Simulation summary

| Crystal | Symmetry | System | Method | N(E) within ~0.4 eV of E$_F$ [states/eV per atom] |
|---|---|---|---|---|
| orthorhombic CuTe | - | bismuth dopant on a tellurium site, dopant: Bi, 12.5% | r²SCAN+D3(BJ) | 0.385 |
| Ir1 Si2 Ti1 | Pmc2$_1$ | - | GGA-PBEsol | 0.558 |